First-principles data

* Mn2CoGa in F-43m: DFT (r2SCAN) (remark: doubtful: the run may have ended in a false, metastable or unconverged electronic or spin state) R(589 nm) 47.79 %, index of refraction n for 193 nm light 1.633
* Hf2Sn in I4/mcm: DFT (r2SCAN) R(589 nm) 45.82 %, index of refraction n for 589 nm light 3.540, index of refraction n for 193 nm light 2.398, extinction coefficient κ (λ = 193 nm) 2.804
* SnAu3 in Imm2: DFT (PBEsol) R(589 nm) 72.86 %, index of refraction n for 589 nm light 2.072, extinction coefficient κ (λ = 589 nm) 4.594, index of refraction n for 193 nm light 1.372, extinction coefficient κ (λ = 193 nm) 1.817
* CuCo4W in F-43m: DFT (PBEsol) R(589 nm) 65.09 %, index of refraction n for 589 nm light 3.389, index of refraction n for 193 nm light 1.187
* VNiGe in P-6m2: DFT (r2SCAN) R(589 nm) 47.36 %, index of refraction n for 589 nm light 3.550, index of refraction n for 193 nm light 1.871, extinction coefficient κ (λ = 193 nm) 2.161
* K2ScInO4 in P-3m1, 1 + 1 superlattice: MGGAC R(589 nm) 9.419 %, index of refraction n for 589 nm light 1.886, extinction coefficient κ (λ = 589 nm) 0.000, index of refraction n for 193 nm light 2.055, extinction coefficient κ (λ = 193 nm) 0.563
* RuFeSi4 in Pmma, superlattice with a 2 + 2 repeat: DFT (r2SCAN) R(589 nm) 41.42 %, index of refraction n for 589 nm light 3.951, extinction coefficient κ (λ = 589 nm) 1.570, index of refraction n for 193 nm light 2.763, extinction coefficient κ (λ = 193 nm) 2.827
* In2CuAsS2 in I-4m2: DFT (r2SCAN) R(589 nm) 26.26 %, index of refraction n for 589 nm light 3.018, extinction coefficient κ (λ = 589 nm) 0.474, index of refraction n for 193 nm light 1.720, extinction coefficient κ (λ = 193 nm) 2.301
* rhombohedral KNbO3 in R3m: DFT (PBEsol) (remark: doubtful: two programs disagree under PBEsol) R(589 nm) 20.19 %, index of refraction n for 193 nm light 1.342, extinction coefficient κ (λ = 193 nm) 0.283 [observed: KNbO3 (Amm2): refractive index = 2.33 (at 633 nm)]
* Al2Ni4Ir2C in P4/mmm: DFT (PBEsol) R(589 nm) 57.61 %, index of refraction n for 589 nm light 2.688, extinction coefficient κ (λ = 589 nm) 3.430, index of refraction n for 193 nm light 2.219, extinction coefficient κ (λ = 193 nm) 1.811
* GaZnNi in P42/mmc: r2SCAN+rVV10 R(589 nm) 39.44 %, index of refraction n for 589 nm light 1.845, extinction coefficient κ (λ = 589 nm) 2.023, index of refraction n for 193 nm light 1.098, extinction coefficient κ (λ = 193 nm) 2.116
* RuSi2 in P4/mmm: DFT (PBEsol) R(589 nm) 38.73 %, index of refraction n for 589 nm light 3.803, extinction coefficient κ (λ = 589 nm) 1.325, index of refraction n for 193 nm light 2.375, extinction coefficient κ (λ = 193 nm) 2.938